Calculated properties

- a-InGaZnO4 (cooling rate 270 K/ps), Zn atom (bonded to 5 O; 2.40 Å from the defect) at interstitial H (charge -1; as a hydroxyl; nearest metals Zn at 2.4 Å, Ga at 2.4 Å, Ga at 2.8 Å, Ga at 3.4 Å and Ga at 3.6 Å): HSE06 on r2SCAN geometries (remark: such values missed their lab check; a learned potential made the glass; metals trap two of the electrons, and in HSE06 such forms are almost never as stable as charge +1; includes a lasting rearrangement of the glass) electric quadrupole interaction constant C_Q(⁶⁷Zn) 7.8 MHz